At the LAK on r²SCAN geometries level, an O atom (bonded to 1 In, 1 Ga and 1 Zn; 3.15 Å from the defect) at an O vacancy (charge 0; the missing O was bonded to 1 In, 1 Ga and 2 Zn; nearest metals Ga at 1.6 Å, Zn at 1.8 Å, In at 2.2 Å, Zn at 2.6 Å and Ga at 3.5 Å) in low-density a-InGaZnO4 (ρ = 5.53 g/cm³) (remark: such values missed their lab check; a learned potential made the glass) shows a nuclear quadrupole coupling constant C_Q of ¹⁷O of 4.68 MHz.